{"formula": "Mn2 Ni1 Te4", "sg": "C2/m", "xc": "DFT (r2SCAN)", "electron occupation of the 3d subshell per nickel atom": 8.8, "mean energy of the filled nickel 3d states measured from the Fermi level [eV]": -2.28, "electron occupation of the 3d subshell per manganese atom": 5.5, "mean energy of the filled manganese 3d states measured from the Fermi level [eV]": -3.42, "electron occupation of the 5s subshell per tellurium atom": 1.9, "mean energy of the filled tellurium 5s states measured from the Fermi level [eV]": -11.56}
{"formula": "Au1 Ga3 La1", "sg": "Cmcm", "xc": "DFT (r2SCAN)", "electron occupation of the 5d subshell per lanthanum atom": 2.1, "mean energy of the filled lanthanum 5d states measured from the Fermi level [eV]": -2.52, "electron occupation of the 4f subshell per lanthanum atom": 0.2, "mean energy of the filled lanthanum 4f states measured from the Fermi level [eV]": -1.72, "electron occupation of the 5d subshell per gold atom": 9.5, "mean energy of the filled gold 5d states measured from the Fermi level [eV]": -5.46}
{"formula": "C22H10Cl2F2O4", "sg": "P21/c", "xc": "r2SCAN+rVV10", "electron occupation of the 2p subshell per carbon atom": 2.6, "barycentre of the filled part of the C 2p band referenced to the valence band edge E_v [eV]": -4.71, "electron occupation of the 1s subshell per hydrogen atom": 0.7, "barycentre of the filled part of the H 1s band referenced to the valence band edge E_v [eV]": -5.44, "electron occupation of the 2p subshell per oxygen atom": 4.5, "barycentre of the filled part of the O 2p band referenced to the valence band edge E_v [eV]": -3.83}
{"formula": "F1 I5 Tl6", "sg": "C2/m", "xc": "r2SCAN+rVV10", "electron occupation of the 6s subshell per thallium atom": 1.9, "barycentre of the filled part of the Tl 6s band referenced to the valence band edge E_v [eV]": -4.24, "electron occupation of the 6p subshell per thallium atom": 0.8, "barycentre of the filled part of the Tl 6p band referenced to the valence band edge E_v [eV]": -2.58, "electron occupation of the 5p subshell per iodine atom": 5.2, "barycentre of the filled part of the I 5p band referenced to the valence band edge E_v [eV]": -1.65}
{"formula": "Ag5 Au1 Sr6", "sg": "Cmmm", "xc": "DFT (r2SCAN)", "electron occupation of the 4d subshell per silver atom": 9.9, "mean energy of the filled silver 4d states measured from the Fermi level [eV]": -4.96, "electron occupation of the 5d subshell per gold atom": 9.9, "mean energy of the filled gold 5d states measured from the Fermi level [eV]": -4.53}
{"formula": "LaRhIrAl5", "sg": "Imm2", "xc": "DFT (r2SCAN)", "electron occupation of the 5d subshell per iridium atom": 8.2, "mean energy of the filled iridium 5d states measured from the Fermi level [eV]": -3.26, "electron occupation of the 3p subshell per aluminum atom": 2.1, "mean energy of the filled aluminum 3p states measured from the Fermi level [eV]": -3.44}
{"formula": "Au3ZnAl", "sg": "Cmcm", "xc": "DFT (r2SCAN)", "electron occupation of the 5d subshell per gold atom": 9.7, "mean energy of the filled gold 5d states measured from the Fermi level [eV]": -5.33, "electron occupation of the 3d subshell per zinc atom": 10, "mean energy of the filled zinc 3d states measured from the Fermi level [eV]": -8.15, "electron occupation of the 3p subshell per aluminum atom": 2.8, "mean energy of the filled aluminum 3p states measured from the Fermi level [eV]": -4.68}
{"formula": "B2 Cr1 Mn5 W2", "sg": "P4/mbm", "xc": "DFT (r2SCAN)", "electron occupation of the 5d subshell per tungsten atom": 5.0, "mean energy of the filled tungsten 5d states measured from the Fermi level [eV]": -3.00, "electron occupation of the 3d subshell per chromium atom": 5.1, "mean energy of the filled chromium 3d states measured from the Fermi level [eV]": -2.68, "electron occupation of the 3d subshell per manganese atom": 5.8, "mean energy of the filled manganese 3d states measured from the Fermi level [eV]": -2.58}